First-principles data

Q: What does PBEsol give for the (001) surface of Sn4Ge3 (space group C2/m) (12.3 Å film)?
A: The work function Φ is 4.3 eV.

Task: estimate the PBE result for a (100)-oriented surface of LuOs2Si2 (space group I4/mmm, No. 139) (6.2 Å slab).
Answer: work function Φ 4.4 eV

Task: estimate the r2SCAN result for the (10-10) surface of WCu5 (space group P6322) (3.9 Å film).
Answer: work function Φ 4.1 eV

Task: estimate the PW91 result for a (001)-oriented surface of Mo2Fe (space group Fmmm, No. 69) (6.4 Å slab).
Answer: work function Φ 4.6 eV